| Formula | Case | Method | Remark | Result |
|---|---|---|---|---|
| gaseous IrS2 | name: iridium disulfide | B2GP-PLYP-D3(BJ)//ωB97X-D3(BJ) | not checked against measurements; lacks the spin-orbit correction | EA (vertical) 2.75 eV |
| gaseous Co(CO)2(NO)(OH2) | name: aquadicarbonyl(nitrosyl)cobalt | B2GP-PLYP-D3(BJ)//ωB97X-D3(BJ) | not checked against measurements; not a one-electron transition, so may not be a spectrum's first strong band | EA (vertical) 0.27 eV |
| gaseous MnMe(CO)2 | name: dicarbonyl(methyl)manganese | ωB97M-V//ωB97X-D3(BJ) | not checked against measurements; spin-contaminated | EA (vertical) 0.82 eV; adiabatic electron affinity 1.20 eV; vertical detachment energy (VDE) of the anion 1.69 eV |
| gaseous O3 | name: ozone | CCSD(T)//ωB97X-D3(BJ) | not checked against measurements | EA (vertical) 2.02 eV; vertical detachment energy (VDE) of the anion 2.46 eV |
| gaseous CCl2 | name: dichloromethylene | r2SCAN-D4//ωB97X-D3(BJ) | not checked against measurements | EA (vertical) 1.34 eV; vertical detachment energy (VDE) of the anion 2.05 eV |
| gaseous AsO2I | name: iododioxoarsenic | PBE0-D3(BJ)//ωB97X-D3(BJ) | not checked against measurements; probably a little low, as the bonds to iodine come out too short | EA (vertical) 1.72 eV; vertical detachment energy (VDE) of the anion 3.91 eV |
| gaseous Ni(NH2)2 | name: diamidonickel | B2GP-PLYP-D3(BJ)//ωB97X-D3(BJ) | not checked against measurements; spin-contaminated | EA (vertical) 0.84 eV |
| gaseous Ni(EtCp)2 | name: bis(ethylcyclopentadienyl)nickel | PBE0-D3(BJ)//ωB97X-D3(BJ) | not checked against measurements | EA (vertical) -0.02 eV; adiabatic electron affinity (rearranged anion) 0.57 eV; VDE of the anion after isomerisation 1.50 eV |
| gaseous MoMeF | name: fluoro(methyl)molybdenum | CCSD(T)//ωB97X-D3(BJ) | not checked against measurements; spin-contaminated | EA (vertical) 0.74 eV |
| gaseous NiF(dmamp) | name: (1-dimethylamino-2-methyl-2-propoxo)fluoronickel | PBE0-D3(BJ)//ωB97X-D3(BJ) | not checked against measurements; the double hybrid and the other functionals disagree | EA (vertical) 0.39 eV |
| gaseous Al(CF3)Cl2 | name: dichloro(trifluoromethyl)aluminium | PBE0-D3(BJ)//ωB97X-D3(BJ) | not checked against measurements | EA (vertical) 0.33 eV; adiabatic electron affinity 1.70 eV; vertical detachment energy (VDE) of the anion 2.86 eV |
| gaseous Mo(NH2)3 | name: triamidomolybdenum | ωB97M-V//ωB97X-D3(BJ) | not checked against measurements; spin-contaminated | EA (vertical) 0.20 eV |